Computed values

| Formula | System | Method | Remark | Thermochemical threshold energy at 0 K [eV] |
|---|---|---|---|---|
| gas-phase dissociative ionization e⁻ + PMe2(SMe) → PMe(SMe)⁺ + CH3 + 2 e⁻ | - | CCSD(T)//ωB97X-D3(BJ) | not checked against measurements | 9.99 |
| electron-impact ion-pair formation of La⁺ and Br⁻ from gas-phase LaBr | - | PBE0-D3(BJ)//ωB97X-D3(BJ) | not checked against measurements; a ground state's spin is unsure; an atom's spin-orbit lowering may be too small | 6.70 |
| electron-induced dipolar dissociation of gaseous RuCl₂(NH₂) into Cl⁻ and RuCl(NH₂)⁺ | - | PBE0-D3(BJ)//ωB97X-D3(BJ) | not checked against measurements | 7.99 |
| gas-phase dissociative ionization e⁻ + EtOH → CH3CHOH⁺ + H + 2 e⁻ | parent molecule: ethanol | r2SCAN-D4//ωB97X-D3(BJ) | - | 10.56 |